Computed values

Fe$_{3}$Al$_{2}$Si$_{3}$ in P-1, #2, Ga$_\text{Al}$ (15-fold site), 1 out of 8 by DFT-PBEsol → ΔE$_{sub}$ 0.4 eV